Calculated properties

compound	symmetry	system	theory	remark	result
indium gallium zinc oxide (ZnInGaO4)	R3m, No. 160	Cr-for-Zn substitution, modeled as ordered, 1 x 10^20 defects per cm^3 of charge +2 and 2 unpaired spins, ignoring phonon scattering by free carriers, mean over all directions	HSE06 (partly with r2SCAN force constants) + T-matrix and Boltzmann transport	the same calculation in r2SCAN missed its lab check on dopants that give free carriers; the defect's scattering is probably a little low; leaves out scattering by the defect's spin or reorientation; the real, disordered material conducts heat much less well; probably a little high, from the phonon mesh	κL reduction at room temperature 16 %; additional thermal resistivity at room temperature 7.8 m K/kW
C interstitial near SiO2 on polar-face 4H-SiC	-	2.1 Å into the amorphous SiO2 from interface 1, the Si face, (0001), of 4H-SiC against SiO2, bonded to 1 O at charge +2, bonded to 1 H + 1 O + 1 Si at charge -1	HSE06 hybrid DFT	one site in one model; the defect moves or rebonds away from this site; this method missed its lab check	isotropic hyperfine constant a_iso for C-13 on the atom carrying the most spin, charge state -1 44.7 MHz
bare monoclinic HfO2(-111)	-	F atom (bonded to S; one of 5 alike) of intact adsorbed SF6, coverage 0.76 per nm²	r2SCAN ΔSCF on r2SCAN+rVV10 geometries	not checked against measurements	F 1s initial-state shift vs. S-bound F in SF6(g) 0.78 eV
alpha-quartz SiO2	P3221	C on O's site next to C on Si's site, charge +1, spin 1/2, about C1 symmetry, nucleus: Si with 3 O at 1.60 to 1.62 Å and 1 C at 1.93 Å, 1.93 Å from the atom with the most spin	r2SCAN on HSE06 geometries	the isotropic part lacks core polarization	isotropic ²⁹Si hyperfine parameter A_iso 46.5 MHz; anisotropic ²⁹Si hyperfine constant b (A∥ = a + 2b) 1.83 MHz
single molybdenum adatom at the B-type step edge, with its triangular microfacet, on ruthenium (0001)	-	-	DFT (PBEsol)	-	minimum Ru distance at the step's foot 2.43 Å; AIM atomic charge at the step's foot 0.51 e; absolute value of the Hirshfeld magnetic moment at the step's foot 0.00 Bohr magnetons
cubic diamond (carbon)	-	Al at an interstitial site, charge -1, defect conc. 1E20 cm-3, w/o free-carrier scattering	HSE06 (partly with r2SCAN force constants) + T-matrix and Boltzmann transport	the same calculation in r2SCAN missed its lab check on dopants that give free carriers; from a small supercell, whose images affect the defect strongly	average phonon-defect scattering rate at 4 THz 1.0 ns⁻¹; average phonon-defect scattering rate at 6 THz 6.9 ns⁻¹; average phonon-defect scattering rate at 8 THz 40 ns⁻¹; average phonon-defect scattering rate at 12 THz 320 ns⁻¹; average phonon-defect scattering rate at 16 THz 250 ns⁻¹; average phonon-defect scattering rate at 24 THz 220 ns⁻¹
B-Ta2O5	C2/c	Cl on O's site, on the 4e site with 2 Ta neighbours at a mean 1.91 Å, with the pure elements as reservoirs	rev-vdW-DF2 with HSE06 band edges	not converged with the cell's size; not checked against measurements	formation energy (EF = Eg/2) 1.97 eV; lowest-formation-energy charge state at midgap 1 e
amorphous Al2O3 film surface with an areal OH density of 7.2/nm²	-	reaction O-H* + MoCl5 → O-MoCl4* + HCl at a full inhibitor layer of butanoic acid (bound by nPrCOOH + OH* → C4H7O2* + H2O; 4.5 per nm²), less one molecule per cell,, slab cell with a surface area of 1.11 nm²	r2SCAN+rVV10	not checked against measurements; an unconfirmed saddle; one patch of a glass that a learned potential made; the reference layer relaxed to a lower form; the slab has a lower form	transition-state energy relative to the separated reactants 0.47 eV; activation energy from the adsorbed state 1.92 eV; ΔETS, inhibited minus uninhibited surface, each at its best site 1.78 eV
bare (110) face of molybdenum	-	reaction MoOCl4 → MoOCl3* + Cl* at a full inhibitor layer of aniline (bound by aniline → C6H6N* + ½ H2; 2.6 per nm²), less one molecule per cell,, 1.54 nm² periodic slab, gas held at 10 Pa	transition-state theory on optB88-vdW//r2SCAN+rVV10	not checked against measurements; its electronic state is in doubt; the product can fall back, so it assumes a further step that takes 1 s; with estimated vibrations	log10 of the net rate per site in s⁻¹ at 250 °C, ignoring competing reactions 2.6; log10 of the net rate per site in s⁻¹ at 400 °C, ignoring competing reactions 2.1; log10 of the net rate per site in s⁻¹ at 550 °C, ignoring competing reactions 1.7
elementary step CCHCHCHC* + O* → CCHCCHC* + OH* on Co(0001)	-	-	optB88-vdW//rev-vdW-DF2	the same calculation in rev-vdW-DF2 missed its lab check	activation energy Ea (reference: reactants adsorbed separately) 1.98 eV
adsorbate-free Si(100) with buckled Si-Si dimers in a p(2×2) arrangement	-	F atom (in C4F6, which has no bond to the surface; bonded to C; F-C 1.30 Å; one of 2 alike) of reacted octafluorocyclobutane (split into C4F6 (with no bond to the surface) and 2 × F (on Si)), coverage = 0.85/nm2	r2SCAN ΔSCF on r2SCAN+rVV10 geometries	not checked against measurements; other products may be lower; less sure, as electrons probably drifted into a level that the hole pulls down	chemical shift ΔEb of the fluorine 1s binding energy relative to fluorine bonded to carbon in C4F8 vapour -0.78 eV; final-state effect on the F 1s core-electron binding energy shift from F bonded to C in gaseous C4F8 -1.27 eV
clean CuO(111) surface	-	reaction Cu* + Hacac(g) → Cu(acac)* + H* (on O) at a top Cu atom (originally bonded to 3 O), A = 1.39 nm² per surface cell	rev-vdW-DF2//r2SCAN+rVV10	not checked against measurements; its electronic state is in doubt; r2SCAN+rVV10 distorts this crystal's cell	reaction energy for uptake of the ligand -1.38 eV